{"formula": "dried amorphous SiO2 substrate with exposed, strained silicon sites and 1.4 × 10¹⁴ free OH groups per cm²", "case": "Cl atom (in AlCl2; bonded to Al; accepting an H bond from O) of reacted AlCl3 (split into AlCl2 (on O) and Cl (on Si)), at a coverage of 0.69/nm²", "xc": "r2SCAN ΔSCF on r2SCAN+rVV10 geometries", "remark": "not checked against measurements; one small patch, and a learned potential made the glass; the surface is metastable, as it has a lower form; other products may be lower", "core-level Cl 2p3/2 binding-energy shift (relative to Cl bonded to Al in gaseous AlCl3) [eV]": -1.30, "initial-state part of the Cl 2p3/2 shift (relative to Cl bonded to Al in gaseous AlCl3) [eV]": -0.51, "final-state (screening) part of the Cl 2p3/2 shift (relative to Cl bonded to Al in gaseous AlCl3) [eV]": -0.79}
{"formula": "clean Ru(0001) surface", "case": "Cl atom (in Cl3W; bonded to W) of the adsorbed product of the step WCl4* → WCl3* + Cl* (earlier: WCl5 dissociates at its bond to Cl), at a coverage of 0.99/nm²", "xc": "PBEsol ΔSCF on r2SCAN+rVV10 geometries", "remark": "not checked against measurements; the product may have lower forms", "core-level Cl 2p3/2 binding-energy shift (relative to Cl bonded to H in gaseous HCl, after adding the adsorbate-free surface's work function) [eV]": -4.23}
{"formula": "amorphous Al2O3 with 7.2 OH per nm²", "case": "Cl atom (bonded to Si; Cl-Si 2.36 Å; one of 2 alike) of intact adsorbed SiMeCl3, coverage 0.90 per nm²", "xc": "HSE06 ΔSCF on r2SCAN+rVV10 geometries", "remark": "not checked against measurements; one small patch, and a learned potential made the glass; the surface is metastable, as it has a lower form; at best metastable, as a reacted form is lower; a bond of the surface opens", "core-level Cl 2p3/2 binding-energy shift (relative to Cl bonded to Si in gaseous SiMeCl3) [eV]": -3.16}